Q: What does optB88-vdW//rev-vdW-DF2 give for MoO₂Cl₂* + B* -> MoO₂Cl* + BCl* on Mo (111) (remark: this method puts whole depositions too far uphill)?
A: The reaction energy E_rxn, non-interacting separate adsorbates is 0.11 eV.

Q: What does rev-vdW-DF2 give for the reaction Al(acac)(CH3)2* → Al(CH3)2* + acac* on Ru(0001) (acac: acetylacetonate) (remark: this method puts whole depositions too far uphill; a pose with a barely broken bond is lower)?
A: The reaction energy E_rxn, non-interacting separate adsorbates is 0.67 eV.

Task: estimate the RPBE//rev-vdW-DF2 result for Ni(CH₃N(CH₃)CHCH(CH₃)O)* → Ni* + CH₃N(CH₃)CHCH(CH₃)O* on Ni/Si-terminated NiSi(111) (remark: this method puts whole depositions too far uphill).
Answer: reaction energy E_rxn, non-interacting separate adsorbates 0.10 eV

Q: What does optB88-vdW//rev-vdW-DF2 give for the surface reaction Si₂H₆* + Br* → SiH₃SiH₂* + HBr* on the Si-terminated (112) surface of tetragonal MoSi₂ (remark: not checked against measurements)?
A: The reaction energy E_rxn, non-interacting separate adsorbates is 0.69 eV.